First-principles data

luzonite-type InGa3P4 (P-43m); PBE+D3 (remark: doubtful: it includes the strain energy of another functional's geometry); energy of mixing from InP and GaP in the F-43m structure 15.84 meV/atom